Calculated properties

We ran HSE06 ΔSCF on r2SCAN+rVV10 geometries on a surface Hf atom (bonded to 6 O, and to O of the adsorbate; 1.1 Å below the adsorbate-free surface's top heavy atom) beside intact adsorbed acetylacetone (enol) on surface-hydroxylated m-HfO2(001) (7.6 OH_br/nm²) (θ = 0.95 nm⁻²) (remark: its lab check passed, but had no case like this; at best metastable, as a reacted form is lower; less sure for a transition metal in a compound) and found that its core-level Hf 4f7/2 binding-energy shift (relative to the substrate's own line) is 0.04 eV. We ran r2SCAN+rVV10 on a Hf atom (in C6H18HfN3; bonded to 3 N, and to 3 Pt of the surface) of the adsorbed product of the step Hf(NMe2)4 → Hf(NMe2)3* + NMe2* on uncovered (111) face of platinum (θ = 0.94 nm⁻²) (remark: the program warned about the relaxation's electronic state; the product may have lower forms) and found that its shortest bond length Hf-N is 2.03 Å, its longest bond length Hf-N is 2.19 Å, its shortest bond length Hf-Pt (to the surface) is 2.68 Å, its longest bond length Hf-Pt (to the surface) is 3.43 Å and its height above the adsorbate-free surface's top heavy atom is 2.4 Å. We ran RPBE//rev-vdW-DF2 on the reaction Rh(C2H4)2(acac)* → Rh(C2H4)(acac)* + C2H4* on Rh(111) precovered with 6.4 CH3 per nm² (1.57 nm² cell, acac: acetylacetonate) (remark: a lower path may have been missed; DFT didn't follow the whole path) and found that its energy of the transition state relative to the gas-phase reactant is 3.73 eV. We ran r²SCAN on Al on Mg's site next to F on O's site in MgO in Fm-3m (charge 0) and found that its Bader charge of Mg (mean over 2 atoms 2.2 Å from the defect's centre) is 1.67 e, its Bader charge of Mg (mean over 2 atoms 2.3 Å from the defect's centre) is 1.66 e, its Bader charge of O (mean over 2 atoms 2.5 Å from the defect's centre) is -1.71 e, its Bader charge of O (mean over 2 atoms 2.7 Å from the defect's centre) is -1.72 e, its Bader charge of Mg (one atom 3.2 Å from the defect's centre) is 1.65 e and its Bader charge of O (one atom 3.3 Å from the defect's centre) is -1.70 e. We ran GGA-PBEsol on cubic nickel monoaluminide in No. 221 (relaxed (110)[001] shear, constant hydrostatic P = 4 GPa, stress and strain measured from the pressurized state) (remark: past the first instability in r2SCAN) and found that its true shear stress (at 21% shear strain) is 18.2 GPa, its true shear stress (at 24.5% shear strain) is 18.5 GPa, its true shear stress (at 28% shear strain) is 18.2 GPa and its true shear stress (at 31.5% shear strain) is 17.4 GPa. We ran HSE on Zn_Al-Ti_Al in aluminum nitride (charge +1, spin 1/2, about Cs symmetry, nucleus: N with 3 Al at 1.85 to 1.88 Å and 1 Zn at 1.95 Å, 3.29 Å from the atom with the most spin, mean of 2 alike) and found that its net p spin on the atom (in its PAW sphere) is 0.049 electrons. We ran r2SCAN ΔSCF on Cd on Ge's site in rutile GeO2 in P42/mnm (charge -2, atom: O with 2 Ge at 1.79 to 1.80 Å and 1 Cd at 2.14 Å, 2.1 Å from the defect) (remark: such values missed their lab check) and found that its core-level O 1s binding-energy shift (relative to the perfect crystal) is -1.69 eV, its initial-state part of the O 1s shift (relative to the perfect crystal) is -1.85 eV and its final-state (screening) part of the O 1s shift (relative to the perfect crystal) is 0.16 eV. We ran binary-encounter-Bethe (BEB) theory on Hartree-Fock orbitals with an ωB97M-V threshold on gaseous Ge(NH2)4 (name: tetraaminogermane) (remark: this method missed its lab check) and found that its peak total electron-impact ionization cross section is 13.4 Å². When 2L GaS (parallel, AbbA BccB → AbbA CaaC midpoint) (vertical pressure P_z = 8 GPa, site labels in bottom-up order, uppercase anions) is calculated with rev-vdW-DF2 (remark: not checked against measurements), the energy (enthalpy) relative to AbbA BccB stacking is 73.63 meV per unit cell and the interlayer spacing between the facing atomic planes is 2.604 Å. We ran ωB97M-V/C-PCM//B3LYP-D4 on the aqueous cleavage of the Ti-O bond of TiF3-OTi(OH)3 (a cluster model of TiO2) by HCl (3 further explicit waters, etchant at 1 mol/L, its parts already together, a path on which the metal first binds the new group) (remark: this method missed its lab check; the change with temperature is unreliable; the metal has fewer neighbors than in many solids, so may react far more easily than its film; the metal may hold too few waters; ωB97M-V's barriers on metals are below measured ones; forms with a further bridge, which can be much lower, were left out) and found that its log10 of the Eyring rate per bond in s⁻¹ (80 °C, 1 mol/L of preassociated etchant) is 3.1. When Au_i in 4H-silicon carbide (4H polytype, charge 0, spin 1/2, about C1 symmetry, nucleus: Si with 4 C at 1.81 to 1.90 Å, 2.69 Å from the atom with the most spin) is calculated with PBEsol on HSE06 geometries (remark: this charge is never the stable one; the isotropic part lacks core polarization), the isotropic ²⁹Si hyperfine coupling a is -24.9 MHz and the axial ²⁹Si hyperfine coupling b (A∥ = a + 2b) is -1.08 MHz. We ran r²SCAN on a single In impurity atom in glassy SiOₓ with x = 1.75 (q = +3, ensemble mean over amorphous models, lowest-energy site in each) (remark: this method missed its lab check; the glass is a bond-switching model) and found that its distance from In to its nearest atom is 2.69 Å. When an O atom (bonded to 2 In and 1 Ga; 2.74 Å from the defect) at interstitial H (charge -1; as a hydroxyl; nearest metals In at 2.5 Å, In at 2.5 Å, Ga at 2.5 Å, Ga at 2.6 Å and In at 2.6 Å) in amorphous indium-gallium oxide (1:2 In:Ga) is calculated with LAK on r2SCAN geometries (remark: such values missed their lab check; a learned potential made the glass; metals trap two of the electrons, and in HSE06 such forms are almost never as stable as charge +1), the quadrupole coupling C_Q of ¹⁷O is 5.37 MHz. When Mg on Hf's site in a stack of amorphous HfO2 and amorphous SiO2 between TiN(001) electrodes with 1.7 more O per nm² (2.5 Å from the electrode's outer plane at interface 1 (with the amorphous HfO2), at a site bonded to 1 N + 6 O, 8.6×10¹³ per cm²) is calculated with GGA-PBEsol (remark: one site in one model; only its sign was checked against measurements), the shift of the electron barrier (positive if the effective work function rises) is 0.26 eV. We ran HSE on Re_Zr in tetragonal zirconium orthosilicate in No. 141 (remark: spin-orbit coupling matters here, and is left out; less sure for a partly filled d or f shell; the host's gap may be too narrow) and found that its transition level above valence band (+3/+2) is 0.83 eV, its transition level below conduction band (+3/+2) is 5.63 eV, its transition level above valence band (+2/+1) is 2.00 eV, its transition level below conduction band (+2/+1) is 4.46 eV, its transition level above valence band (+1/0) is 3.06 eV and its transition level below conduction band (+1/0) is 3.40 eV. When HCOOH* + F* → HCOO* + HF* over Ru(0001) at an F precoverage of 11.8 per nm² (surface cell area 1.02 nm²) is calculated with optB88-vdW//rev-vdW-DF2 (remark: the same calculation in rev-vdW-DF2 missed its lab check on clean surfaces' barriers; an adsorbed state may be short-lived; only an estimate, as no saddle converged), the reverse activation barrier from the separately adsorbed products is 1.18 eV.